Calculated properties

- InPoRb(001) surface (Cmcm, orthorhombic), t_film = 13.8 Å: DFT-PBEsol E_vac − E_CBM 2.99 eV
- Pb2SSe2Sn(11-20) surface (P-3m1, trigonal), t_film = 8.5 Å: DFT-r2SCAN E_vac − E_CBM 3.37 eV
- AsIn3P2(100) surface (C2, monoclinic), t_film = 6.3 Å: DFT-r2SCAN E_vac − E_CBM 4.42 eV
- KNaPdS2(010) surface (Cmc21, orthorhombic), t_film = 11.0 Å: HISS E_vac − E_CBM 2.83 eV
- CuGePS(11-20) surface (R3m, rhombohedral), t_film = 7.5 Å: DFT-r2SCAN E_vac − E_CBM 4.72 eV
- BiGaO3(001) surface (Pcca, orthorhombic), t_film = 19.8 Å: DFT-r2SCAN E_vac − E_CBM 2.52 eV
- Rb2SiF6 (Fm-3m), (110) surface, 11.9 Å film: optB88-vdW E_vac − E_CBM 1.19 eV
- ClCuSeTe (P21/c, monoclinic), ultrathin sheet, 3L: r²SCAN+D3(BJ) E_vac − E_CBM 4.42 eV